Computed values

HSE12 run on C14H8O2 [P21/c] finished: calculated band-gap energy = 3.76 eV
GGA-PBEsol run on Ga2SSeTe [Cm] finished: calculated band-gap energy = 0.47 eV